Simulation summary

With ωB97M-V//ωB97X-D3(BJ), we obtain for the gas-phase dissociative electron attachment e⁻ + HNiPr2 → NHiPr⁻ + iPr (parent molecule: diisopropylamine) (remark: not checked against measurements) a thermochemical threshold Eth(0 K) of 2.72 eV.

Calculations on a single Ir adatom on the Ir_0.75Si_0.25 surface alloy on Ir(111) (alloyed in the top layer only) with DFT (PBEsol) (remark: not checked against measurements; probably depends on the cell's size; the added element's arrangement is assumed) yield an activation energy for adatom exchange with a surface atom of 0.383 eV.

Calculations on interstitial H in amorphous Ga-Zn-O with an Ga/Zn atomic ratio of 1/2 (S4 (156-atom structural model)) with DFT (r2SCAN) (remark: a learned potential made the glass; the activation energy is too high, to judge by measurements) yield an effective long-range hopping barrier with the deepest site as energy zero, charge +1 of 1.37 eV.

With r²SCAN+rVV10, we obtain for the reaction RuCp2 → C10H9Ru* + H* (by C-H scission, with the H going to the surface's N; RuCp2 = bis(cyclopentadienyl)ruthenium) at a full inhibitor layer of ethanol (bound by EtOH → C2H5O* + ½ H2; 6.7 per nm²), less one molecule per cell, on bare TiN(100) (1.78 nm² cell) (remark: not checked against measurements; a lower path may exist; its electronic state is in doubt) an energy barrier with respect to the adsorbed state of 2.41 eV.

With B3LYP-D4/C-PCM with no outer waters, we obtain for [Sc(C2H5NO2)(OH)(H2O)4]²⁺ in aqueous solution (pentagonal bipyramidal, singlet, ligand bound by 2 carboxyl O, protonated at amine N; ligand, in any protonation state: glycinate) a r(O–H) for the most positive H of 0.971 Å, a zero point energy EZP of 504.4 kJ mol⁻¹ and a Sc coordination number of 7.

Calculations on a single N-for-O substitution in amorphous-phase In2O3 (charge 0, with N bonded to In at 2.11 Å, In at 2.22 Å, In at 2.23 Å, In at 2.27 Å) with DFT (r2SCAN) (remark: a learned potential made the glass) yield a Bader partial charge on that nitrogen of -1.22 e.

With r²SCAN+rVV10, we obtain for one Ta atom on free-standing monolayer 1H-MoS2 with two neighbouring S vacancies in the upper face (where it lands from above) a net Bader charge of Ta of 1.00 e, a Hirshfeld magnetic moment of Ta of 0.10 μB, a total magnetisation of 1 μB, a r_min(Ta–Mo) of 2.48 Å and a r_min(Ta–S) of 2.54 Å.

Calculations on AlN:Zn,Ti (25 and 25 cat%, respectively), layered hexagonal structure with the layers fixed flat (zero stress, one Al24Zn12Ti12N48 special quasirandom structure (SQS)) with DFT (LDA) (remark: not checked against measurements) yield a total energy relative to the wurtzite structure of 78.3 meV per formula unit.

Calculations on Ge-doped tetragonal Hf0.5Zr0.5O2 (P42/nmc) with 6.25% of the cation sites substituted (εxx = εyy = 0% referred to the polar phase's (111) plane, this phase's own lowest-energy orientation, one SQS realization, Hf15Zr15Ge2O64) with DFT (r2SCAN) (remark: not checked against measurements; the tetragonal cell is distorted, and is tetragonal only on average) yield a mean high-frequency relative permittivity of 4.81.

With r²SCAN ΔSCF on r²SCAN+rVV10 geometries, we obtain for a Ga atom (in C2H6GaO; bonded to O and C, and to 2 O of the surface) of the adsorbed product of the step O-GaEt2* + H2O → O-GaEt(OH)* + C2H6 (earlier: GaEt3 binds at O-H and loses Et as C2H6) on α-cristobalite SiO2(101) with 4.9 single silanols per nm² (coverage 0.61 per nm²) (remark: not checked against measurements; the product may have lower forms) a core-level Ga 2p3/2 binding-energy shift (relative to Ga bonded to 3 C in gaseous GaEt3) of 0.75 eV, an initial-state part of the Ga 2p3/2 shift (relative to Ga bonded to 3 C in gaseous GaEt3) of 0.77 eV and a final-state (screening) part of the Ga 2p3/2 shift (relative to Ga bonded to 3 C in gaseous GaEt3) of -0.02 eV.

With scalar-relativistic r²SCAN, we obtain for the isolated neutral K–Re diatomic system (lowest state found, E(AB) − E(A) − E(B)) (remark: not checked against measurements; lacks spin-orbit coupling, which matters here) a pair interaction energy at an interatomic distance of 1.6 Å of 11.47 eV, a pair interaction energy at an interatomic distance of 1.8 Å of 5.208 eV, a pair interaction energy at an interatomic distance of 2 Å of 2.747 eV, a pair interaction energy at an interatomic distance of 2.2 Å of 1.269 eV, a pair interaction energy at an interatomic distance of 2.4 Å of 0.410 eV and a pair interaction energy at an interatomic distance of 2.6 Å of -0.097 eV.

Calculations on the gas-phase reaction TiHI3 → TiI2 + HI with r²SCAN-D4//PBE0-D3(BJ) (remark: not checked against measurements) yield a molar enthalpy of reaction, Δ_rH_m, at 298 K of 229.4 kJ mol⁻¹.